DFT results

Compound & Symmetry & Case & Theory & Remark & Result \\
\hline
Mo3VS6Se2 & Pm & neutral Se-on-S antisite (site 2 of 6), 24-atom cell & HSE06+D3(BJ) & doubtful: the cells may be in different spin or electronic states, so their differences needn't come from the stated change & density of states within about 0.4 eV of the Fermi energy 0.193 states/eV per atom \\
Zn6CuRuSr2 & C2/m & - & PBEsol & - & density of states within about 0.4 eV of the Fermi energy 0.481 states/eV per atom \\
ZrYB4 & P6/mmm & neutral antisite Zr on the Y sublattice, cell size N_atoms = 24 & OFR2 & - & density of states within about 0.4 eV of the Fermi energy 0.190 states/eV per atom \\
Ti5Si4 & P41212 & Hf substituting for Ti (14-fold site), 1 in 20 & r2SCAN+SOC & - & density of states within about 0.4 eV of the Fermi energy 0.594 states/eV per atom \\
W4TaN5 & P-6m2 & neutral Ta vacancy defect, cell size N_atoms = 40 & HSE06 & - & density of states within about 0.4 eV of the Fermi energy 0.345 states/eV per atom \\
Pb2CrHf6 & P-62m & - & rSCAN & - & density of states within about 0.4 eV of the Fermi energy 0.767 states/eV per atom \\
Ag2Au & Fddd & Cu atom occupying an Au lattice site, site fraction 1/8 & HSE06 & - & density of states within about 0.4 eV of the Fermi energy 0.242 states/eV per atom \\
Zr4HfN5 & I4/mmm & Nb atom occupying a Zr lattice site (site 2 of 2), Nb doping level: 12.5% & r2SCAN & - & density of states within about 0.4 eV of the Fermi energy 0.335 states/eV per atom \\
RuCrTa6 & I4/mmm & Mn atom occupying a Ru lattice site, site fraction 1/4 & HSE06 & - & density of states within about 0.4 eV of the Fermi energy 0.586 states/eV per atom \\
Pt3Hf2Se5Te5 & Cm & - & rVV10 & doubtful: it relaxed to a cell whose proportions differ from the given one's by over 8% & density of states within about 0.4 eV of the Fermi energy 0.341 states/eV per atom \\
Au5Sr4Ge3 & Cm & - & r2SCAN+D3(BJ) & - & density of states within about 0.4 eV of the Fermi energy 0.295 states/eV per atom \\
Al2Cu2Pt & P3m1 & neutral Pt vacancy defect, cell size N_atoms = 30 & r2SCAN+SOC & - & density of states within about 0.4 eV of the Fermi energy 0.341 states/eV per atom \\
Mg9Si5 & P63/m & - & r2SCAN+SOC & - & density of states within about 0.4 eV of the Fermi energy 0.067 states/eV per atom \\
WAl2 & Fmmm & - & r2SCAN+SOC & - & density of states within about 0.4 eV of the Fermi energy 0.725 states/eV per atom \\
Bi2Hf & P4/nmm & - & r2SCAN+SOC & doubtful & density of states within about 0.4 eV of the Fermi energy 0.356 states/eV per atom \\
Ru3NbTaCa & I4/mmm & - & AM05 & - & density of states within about 0.4 eV of the Fermi energy 0.612 states/eV per atom \\
Y2LaPS2 & P1 & - & r2SCAN & - & density of states within about 0.4 eV of the Fermi energy 0.383 states/eV per atom; alloy formation enthalpy from the C2/m parent compounds Y3PS2 and La3PS2 19.63 meV/atom \\
Ir4WTa3 & Pmmm & Ag atom occupying an Ir lattice site (next to 4 Ir and 8 Ta), site fraction 1/16 & vdW-DF-cx & - & density of states within about 0.4 eV of the Fermi energy 0.630 states/eV per atom \\
AlB2-type titanium diboride & P6/mmm & Cl atom occupying a B lattice site, site fraction 1/16 & rev-vdW-DF2 & - & density of states within about 0.4 eV of the Fermi energy 0.362 states/eV per atom \\
VZrHfTe6 & R3 & - & r2SCAN+D3(BJ)-ATM & - & density of states within about 0.4 eV of the Fermi energy 0.458 states/eV per atom; spin polarization ratio near the Fermi energy 54.34 %; highest spin moment of any atom 2.034 Bohr magnetons \\
Ga2Au3Pd3 & P-62m & Li atom occupying a Pd lattice site, site fraction 1/9 & HSE06 & - & density of states within about 0.4 eV of the Fermi energy 0.304 states/eV per atom \\
AlNi4Sr2Ge3 & P-4m2 & neutral antisite Al on the Ni sublattice (site 2 of 3), cell size N_atoms = 30 & PBEsol & - & density of states within about 0.4 eV of the Fermi energy 0.624 states/eV per atom \\
GaMnTiC & P-6m2 & neutral C vacancy defect, cell size N_atoms = 32 & HSE06 & - & density of states within about 0.4 eV of the Fermi energy 0.377 states/eV per atom; spin polarization ratio near the Fermi energy 24.83 %; net spin magnetisation per cell 25.21 Bohr magnetons; highest spin moment of any atom 3.448 Bohr magnetons \\
Nb4ZnSi & P4/mcc & In substituting for Si, 1 in 4 & r2SCAN & - & density of states within about 0.4 eV of the Fermi energy 0.665 states/eV per atom \\
Ti3ZrSe8 & P-3m1 & - & OFR2 & - & density of states within about 0.4 eV of the Fermi energy 0.283 states/eV per atom \\
NiRh4Ca2B4 & Fmmm & Cu atom occupying a Rh lattice site (site 1 of 2), site fraction 1/12 & r2SCAN & - & density of states within about 0.4 eV of the Fermi energy 0.208 states/eV per atom \\
Ti5O9 & P-1 & - & HSE06 & - & density of states within about 0.4 eV of the Fermi energy 0.080 states/eV per atom; spin polarization ratio near the Fermi energy 79.11 %; highest spin moment of any atom 0.561 Bohr magnetons \\
Ag3GaAl2 & Pmmn & - & r2SCAN+D3(BJ)-ATM+SOC & doubtful & density of states within about 0.4 eV of the Fermi energy 0.213 states/eV per atom \\
HfZrGa2 & Cc & Si substituting for Ga (next to 2 Ga, 3 Hf and 4 Zr), 1 in 16 & HSE06 & - & density of states within about 0.4 eV of the Fermi energy 0.409 states/eV per atom \\
CuAg4 & C2/m & neutral interstitial N, cell size N_atoms = 30 & LDA & - & density of states within about 0.4 eV of the Fermi energy 0.269 states/eV per atom \\
In3GaBi4 & P-43m & Si substituting for Ga, 1 in 4 & r2SCAN+SOC & - & density of states within about 0.4 eV of the Fermi energy 0.376 states/eV per atom \\
CuRh2Zr & Fm-3m & Ni atom occupying a Cu lattice site, site fraction 1/8 & r2SCAN & - & density of states within about 0.4 eV of the Fermi energy 0.680 states/eV per atom; spin polarization ratio near the Fermi energy -13.26 %; net spin magnetisation per cell 2.45 Bohr magnetons; highest spin moment of any atom 1.123 Bohr magnetons \\